DFT results

- YxHo1−xN (x = 0.754) (Fm-3m, No. 225), substitutionally disordered alloy: r²SCAN mixing energy 0.8 meV/atom, interaction parameter 0.009 eV per shared site, density 6.93 g/cm³, volume above Vegard's law 0.0 %
- Sr2V0.75Ru0.25O4 (I4/mmm, No. 139), substitutionally disordered alloy: r2SCAN+U (remark: One of its two starts of the spins gave no result, and may have been far lower, so its energies are only upper limits) mixing energy -3.7 meV/atom, interaction parameter -0.140 eV per shared site, net spin moment 0.00 μB/atom, density 5.35 g/cm³, volume above Vegard's law -0.2 %
- Pd0.25Rh0.75Te (P63/mmc), random alloy: r²SCAN mixing energy 3.2 meV/atom, interaction parameter 0.034 eV per shared site, density 9.39 g/cm³, volume above Vegard's law 0.2 %
- Cr0.5Mn0.5Au4 (I4/m), random alloy: r²SCAN mixing energy 7.5 meV/atom, interaction parameter 0.150 eV per shared site, net spin moment 0.84 μB/atom, density 16.37 g/cm³, volume above Vegard's law 0.1 %
- Ga0.867P0.133N (P63mc), random alloy: r²SCAN (remark: The cell didn't keep the structure that is given, since its atoms moved up to 1.1 Å from their sites, so its values are those of a distorted form) mixing energy -11.2 meV/atom, interaction parameter -0.194 eV per shared site, density 5.74 g/cm³, volume above Vegard's law -8.7 %
- Lu0.1Bi0.9VO4 (I41/a), random alloy: r²SCAN mixing energy 2.0 meV/atom, interaction parameter 0.135 eV per shared site, density 7.06 g/cm³, volume above Vegard's law 0.0 %
- Sb2S0.312Se2.688 (Pnma), random alloy: r2SCAN+rVV10 mixing energy 2.0 meV/atom, interaction parameter 0.036 eV per shared site, density 5.61 g/cm³, volume above Vegard's law 0.3 %
- HgxPb1−xTe (x = 0.879) (F-43m, No. 216), substitutionally disordered alloy: r2SCAN+rVV10 (remark: The cell didn't keep the structure that is given, since its atoms moved up to 1.2 Å from their sites and it was strained by 5%, so its values are those of a distorted form; The semilocal gap was 0.21 eV narrower at other k-points than at the end members' valleys, so the gap is too wide by about that) mixing energy 5.1 meV/atom, interaction parameter 0.096 eV per shared site, density 7.94 g/cm³, volume above Vegard's law -4.3 %